[PET-OMAD-S (machine-learned potential)] Rh3In4 intermetallic (No. 166): polycrystalline shear modulus in the Voigt-Reuss-Hill approximation = 49.17 GPa, polycrystalline Young's modulus (Hill) = 131.1 GPa, stiffness matrix element C11 = 205.0 GPa, stiffness matrix element C12 = 105.8 GPa, stiffness matrix element C13 = 87.92 GPa, stiffness matrix element C33 = 207.3 GPa
[HSE06] MgLaZnIn (F-43m) (remark: doubtful: the gap is so narrow that the bands may be crossed or inverted): computed band-gap energy = 0.10 eV
[GW (G0W0 from r2SCAN)] GeO5Sb2 (No. 36): computed band-gap energy = 4.11 eV
[SCAN+rVV10] Sr2PtIn6 intermetallic (No. 164), (0001) facet, film thickness 12.6 Å (remark: doubtful): electronic density of states near the Fermi level (within about 0.2 eV) = 0.669 states/eV per atom
[MVS] SrMgIrGe2 (I-4m2), Pb substituting for Ge, 1 in 10: electronic density of states near the Fermi level (within about 0.4 eV) = 0.505 states/eV per atom
[PBEsol] Zr3NbTa2Au4 (Amm2): computed band-gap energy = 0.00 eV
[optB88-vdW] La2Pd6P (R-3m), (0001) surface, 11.3 Å film: electronic density of states near the Fermi level (within about 0.2 eV) = 0.389 states/eV per atom
[PBEsol] scandium tantalum oxide (ScTaO4) (No. 31): θD from the mean sound velocity = 306.9 K
[HSE06] zirconium vanadium oxide (ZrV2O7) (No. 205), Ti_V center, 1-in-8 replacement: computed largest eigenvalue gap in the neighborhood of the Fermi level = 2.853 eV, net spin magnetic moment per cell = 1 μB, highest spin magnetic moment among all atomic sites = 0.274 μB; vs observed: undoped ZrV2O7 (Pa-3): optical gap = 2.05 eV (ceramic, 298 K, UV-vis absorption)
[r²SCAN] Y2S2Se (Immm), As substituting for S, 1 in 14: substitutional energy = 3.37 eV
[r²SCAN] Ta4Mo3 intermetallic (No. 160), (11-20) facet, film thickness 11.3 Å: computed band-gap energy = 0.00 eV
[HSE06] Pb4Sn2Te5Se (C2/m): computed band-gap energy = 0.66 eV